When barium zinc titanium oxide (BaZn₂Ti₂O₇) (Imm2) is calculated with r2SCAN, the average Bader charge of Ba is 1.61 e, the average Bader charge of Zn is 1.34 e, the average Bader charge of Ti is 2.27 e and the average Bader charge of O is -1.26 e.